[r2SCAN+rVV10] non-crystalline Hf2Si2O5N2, reaction Hf-O + NH3 → Hf-NH2 + H-O of one molecule with one Hf-O bond, pre-reaction complex at one 2.02 Å bond chosen for a low-energy transition state, attacked Hf bonded to 6 O, leaving O bonded to 2 Hf, Hf–O–Hf angle 104° (remark: a learned potential made the glass; other bonds change too): distance from the attacked Hf to the leaving O = 2.09 Å, distance from the attacked Hf to the molecule's N = 3.23 Å, distance from the molecule's N to the transferred H = 1.05 Å, distance from the leaving O to the transferred H = 1.57 Å